Formula; System; Theory; Remark; Result
InGaZnO4 (amorphous); "O atom (bonded to 3 In and 1 Zn; 2.83 Å from the defect) at an O vacancy holding one H (charge +1; as H on metal; the missing O was bonded to 2 In and 2 Zn; nearest metals Zn at 1.9 Å, In at 2.0 Å, In at 2.4 Å, Zn at 2.5 Å and Zn at 3.8 Å)"; r2SCAN; "such values missed their lab check; a learned potential made the glass; the sign means little, as η is near 1"; "NQCC C_Q for ¹⁷O 2.94 MHz; asymmetry parameter of the nuclear quadrupole interaction 0.93"
β-Si3N4(0001) with 6.0 NH2/nm² and 6.0 NH/nm²; "band of the symmetric C-H stretch of CH3 bonded to N (mixed with the C-H stretch of CH3 bonded to N; 2 modes per cell) at the reacting site after the step N-H* + HfCp(NMe2)3 → N-Hf(C5H5)(NMe2)2* + HNMe2, lateral cell size 1.5 nm²"; PBEsol; "not checked against measurements; the product may have lower forms"; out-of-plane IR intensity per cell 82 km/mol
In–P bond cleavage in In(OH)2(H2O)-PH2 (a cluster model of InP) by HF in aqueous solution; no further explicit waters, etchant at 1 mol/L, a path on which the metal first binds the new group; LC-ωPBE-D3(BJ)/SMD//B3LYP-D4; "this method missed its lab check; the metal has fewer neighbors than in many solids, so may react far more easily than its film; the metal may hold too few waters; ωB97M-V's barriers on metals are below measured ones"; "maximum Gibbs energy rise from the reactants or any on- or off-path minimum to a later transition state at 25 °C 87.1 kJ mol⁻¹; decadic logarithm of the Eyring–Polanyi rate per bond in s⁻¹ at 25 °C with etchant at 1 mol dm⁻³ -2.5"
H–Si(110) (one Si–H bond per surface Si); band of the bend of SiH bonded to three Si (24 modes per cell), lateral cell size 1.3 nm²; rev-vdW-DF2; not checked against measurements; out-of-plane IR intensity per cell 14 km/mol